First-principles data

binary-encounter-Bethe (BEB) theory on Hartree-Fock orbitals with an ωB97M-V threshold run on gaseous AlH2(NiPr2), name: (diisopropylamido)dihydridoaluminium (remark: not checked against measurements) finished: total electron impact ionisation cross-section at 10 eV = 0.339 Å², total electron impact ionisation cross-section at 12 eV = 0.793 Å², total electron impact ionisation cross-section at 15 eV = 2.58 Å², total electron impact ionisation cross-section at 20 eV = 7.46 Å², total electron impact ionisation cross-section at 30 eV = 14.6 Å², total electron impact ionisation cross-section at 50 eV = 20.4 Å²